Simulation summary

GGA-PBEsol predicts that Ag2SrGeSi(100) (I4mm, no. 107) (4.4 Å thick film) has a WF of 3.55 eV.

HSE06 hybrid DFT predicts that AgF(10-10) (P6_3/mmc, no. 194) (10.6 Å thick film) (remark: doubtful: it includes the strain energy of another functional's geometry) has a specific surface energy of 0.29 J m⁻².

r²SCAN+rVV10 gives α-TeVO4(001) (18.1 Å thick film) an E_vac − E_CBM of 4.47 eV.

GGA-PBEsol gives Si incorporated on the As sublattice in MgCaK2As2 (P-4m2, no. 115) (1 out of 8) a substitution energy E_sub of 2.58 eV.